Computed values

triclinic NiZrWN₄ (P1); r2SCAN meta-GGA; net magnetic moment μ: 0.0 μ_B/atom
monoclinic In₂SiSe₅ (Pc); r2SCAN+rVV10; theoretical band gap: 1.3 eV
orthorhombic Ag₂HfSiO₅ (Pna2₁); r2SCAN meta-GGA; atomic volume: 13 Å^3/atom
orthorhombic ScGe₃N₅ (Pnma); r2SCAN meta-GGA; formation energy per atom: -0.5 eV/atom
monoclinic NiSc₂O₅ (C2/m); r2SCAN+U; formation energy per atom: -2.7 eV/atom
CuCrTiO4 (P63); r2SCAN+U; formation energy per atom: -2.3 eV/atom
zinc-blende SnC (F-43m); r2SCAN meta-GGA; atomic volume: 16 Å^3/atom
triclinic Ca₂TiReO₆ (P-1); HSE06 hybrid DFT; theoretical min. direct gap: 1.88 eV